Computed values

* the gas-phase ion-pair formation e⁻ + PH2F → PH2⁺ + F⁻ + e⁻: ωB97M-V//ωB97X-D3(BJ) (remark: not checked against measurements) thermodynamic threshold energy at 0 K 11.14 eV
* gas-phase dissociative electron attachment e⁻ + GeCl2(SMe2) → GeCl(SMe2) + Cl⁻: r2SCAN-D4//ωB97X-D3(BJ) (remark: not checked against measurements) thermodynamic threshold energy at 0 K 0.43 eV
* the gas-phase dissociative electron attachment e⁻ + MoO(OMe) → MoO⁻ + OCH3: r2SCAN-D4//ωB97X-D3(BJ) (remark: not checked against measurements; a ground state's spin is unsure) thermodynamic threshold energy at 0 K 3.48 eV
* gas-phase dissociative ionization e⁻ + SbH2(tBu) → SbH(tBu)⁺ (rearranged) + H + 2 e⁻: B2GP-PLYP-D3(BJ)//ωB97X-D3(BJ) (remark: not checked against measurements) thermodynamic threshold energy at 0 K 10.26 eV